Calculated properties

gaseous SeMe(iPr), name: isopropyl(methyl)selenium by B2GP-PLYP-D3(BJ)//ωB97X-D3(BJ) (remark: not checked against measurements) → adiabatic ionization energy (AIE) 8.00 eV
Ti in place of one Si atom 4.1 Å below the Si-terminated NbSi2(10-12) surface by rev-vdW-DF2 → Ti z-coordinate relative to the top atoms of the clean slab (positive towards vacuum) -4.03 Å, deviation of the titanium atom from the regular lattice position 0.16 Å, Ti–Si NN distance 2.64 Å, Ti–Nb NN distance 2.70 Å, Bader charge of the titanium atom 1.03 e, greatest distance moved by a host atom 0.21 Å
monoclinic hafnium dioxide, Mn replacing Hf (Mn_Hf), net spin 5 μB at charge +2 and 4 μB at charge +1 by HSE (remark: the spin is unsure; the host itself traps this carrier about as well) → (+2/+1) thermodynamic transition level above the valence band edge 0.28 eV, (+2/+1) thermodynamic transition level below the conduction band edge 5.44 eV
the reaction Ru(Me-amd)2(CO)2(g) + 7/2 CH3OH(g) → Ru(s) + 11/2 CO(g) + 2 N2(g) + 8 CH4(g), Me-amd: N,N'-dimethylacetamidinate by CCSD(T) with measured sublimation enthalpies → change in enthalpy on reaction, ΔH, at 298 K -2.52 eV
Mo(321) surface reaction step MoOCl4(s) + SiH3(s) → MoOCl3(s) + SiH3Cl(s), with (s) denoting an adsorbed surface species by rev-vdW-DF2 (remark: this method puts whole depositions too far uphill) → reaction energy E_rxn, non-interacting separate adsorbates 0.19 eV
amorphous Al2O3 with 7.2 OH per nm², reaction O-H* + MoO2Cl2 → O-MoO2Cl* + HCl at a full inhibitor layer of hexamethyldisilazane (bound by SiMe3(NHSiMe3) + H* → SiC3H9* + SiC3H11N; 2.7 per nm²), less one molecule per cell,, 1.11 nm² cell, gas at 10 Pa by transition-state theory on rev-vdW-DF2//r²SCAN+rVV10 (remark: not checked against measurements; one patch of a glass that a learned potential made; the slab has a lower form; with estimated vibrations) → Arrhenius activation energy of the reaction from the adsorbed state at 400 °C 1.08 eV, log10 of the surface reaction rate constant relative to the adsorbed state, k in s⁻¹, T = 400 °C 5.1, decadic logarithm of the reverse reaction rate constant, k in s⁻¹, at 400 °C 8.5, activation energy from the local Arrhenius slope for gaseous product desorption at 400 °C 0.33 eV, log10 of the desorption rate constant of the gaseous product in s⁻¹ at 400 °C 13.1, lg of the reactive collision probability at the surface at 400 °C -5.6
polar orthorhombic (Pca21) Hf0.5Zr0.5O2 with Nb on 6.25% of the cation sites and N on 3.12% of the anion sites, stress-free, one quasi-random Hf15Zr15Nb2O62N2 cell, uniform polarization reversal through the tetragonal structure by r²SCAN+rVV10 (remark: not checked against measurements) → switching barrier E_b 52.9 meV per formula unit, energy of the polarization-reversed state with respect to the starting state, for a fixed dopant arrangement -1.4 meV per formula unit, half the switched polarization along c 53.1 μC/cm²
MoCl5 adsorbate on a clean RuAl(110) substrate, coverage 1.00 per nm², reacted: split into MoCl4 (on Al and Ru) and Cl (on Al and Ru), 1 Mo-Cl bond opened by vdW-DF2 (remark: the same calculation in r2SCAN+rVV10 missed its lab check; other products may be lower) → reactive chemisorption energy, gas-phase reference (negative = exothermic) -3.97 eV
4H-SiC(0001) with an overlayer of Al2O3, O atom (bonded to 3 Al at 1.74 to 1.84 Å; 4.1 Å into the amorphous Al2O3 from the interface at the C face (000-1) of 4H-SiC) in a stack by HSE06 ΔSCF (remark: atoms' shifts narrowly missed their lab check; one small model of the interface) → O 1s binding energy shift relative to the average inside the amorphous Al2O3 -0.55 eV
LuSi [Cmcm], r2SCAN structure, axes c < a < b by r²SCAN + Boltzmann transport with a constant relaxation time (remark: this method missed its lab check on Hall coefficients for a constant mean free path; so anisotropic that a polycrystal's value can lie far from the mean) → weak-field ordinary Hall coefficient at 295 K with the magnetic field along the a axis 0.592 ×10⁻¹⁰ m³/C, ordinary Hall coefficient R_0 at 295 K in a weak field parallel to b (negative for electron-like carriers) 3.53 ×10⁻¹⁰ m³/C, ordinary part of the weak-field Hall coefficient at 295 K for H//c (R_H < 0 if electron-like) 6.41 ×10⁻¹⁰ m³/C, ordinary Hall effect (OHE) coefficient averaged over orientations at 295 K (weak field, negative for electrons) 3.51 ×10⁻¹⁰ m³/C
clean W(110) surface, reaction C6H18NSi2* + H2O → SiMe3(NHSiMe3) + OH* at a full inhibitor layer of hexamethyldisilazane (bound by SiMe3(NHSiMe3) → Si2C6H18N* + ½ H2; 2.0 per nm²), 1.48 nm² cell by r²SCAN+rVV10 (remark: some of the layer's molecules broke further as it was packed) → zero-point energy correction to the transition-state energy relative to the separated reactants -0.04 eV
O interstitial in amorphous Ga-Zn-O (Ga:Zn = 5:1), at a site where it rests at charge 0 as a peroxide ion, with O bonded to Ga at 1.88 Å, Zn at 2.33 Å, and O bonded to Ga at 1.96 Å, Zn at 2.05 Å, Fermi level at the conduction band minimum, against ½O2 by HSE (remark: a learned potential made the glass; not checked against measurements, and a related check on crystals missed; one site in one model) → E_f (q = 0) 1.43 eV, E_f (q = -2) -1.19 eV
Ir(111), with a quarter layer of O in fcc hollows (2×2), C atom (bonded to 3 H and C) of intact adsorbed acetic acid, coverage 0.98 per nm² by r²SCAN on r²SCAN+rVV10 geometries (remark: at best metastable, as a reacted form is lower) → ground-state Bader charge of C 0.00 e
Al(N(CH3)2)2(Me-amd) adsorbed on Al-terminated θ-CuAl2(001), Me-amd: N,N'-dimethylacetamidinate by rev-vdW-DF2 → ΔE_ZPE upon adsorption 0.06 eV, sum of net atomic Bader charges over the adsorbate -2.01 e, Δφ on adsorption at 1.83 nm² per adsorbate -0.76 eV, largest harmonic frequency of the adsorbed species 3021 cm⁻¹
β-Si3N4 (0001) with surface densities of 6.0 nm⁻² for NH2 and 6.0 nm⁻² for NH, N atom (in C6H23HfN6Ti; bonded to H, Ti and Hf; donating an H bond to N) of the adsorbed product of the step Hf-N-H* + Ti(NMe2)4 → Hf-N-Ti(NMe2)3* + HNMe2 (earlier: HfCl4 binds at N-H and loses Cl as HCl, then NH3 replaces the grafted group's Cl with NH2, releasing HCl (three times)), coverage 0.67 per nm² by r²SCAN on r²SCAN+rVV10 geometries (remark: the product may have lower forms) → ground-state Bader charge of N -1.50 e, net Bader charge of the core-ionized nitrogen atom, core-hole charge included -1.33 e, screening electrons gained by the adsorbate with the core hole (Bader count, which overstates charge transfer) 0.19
Si(001)–SiO2 interface model 3, O atom (bonded to 2 Si at 1.60 Å with an angle of 163°; 5.5 Å from the defect's centre; 3.6 Å into the amorphous SiO2 from the interface) at interstitial H (charge +1; 4.8 Å into the amorphous SiO2 from the interface) in a stack by r²SCAN ΔSCF on HSE06 geometries (remark: atoms' shifts narrowly missed their lab check; one small model of the interface) → O 1s core-level shift (CLS) referenced to the same atom in the defect-free cell 0.54 eV